When CaGaSiH (P3m1) (-1.5% biaxial strain in the (0001) plane) is calculated with DFT-PBEsol (remark: doubtful), the average in-plane normal stress (+ tensile, − compressive) is -3.106 GPa.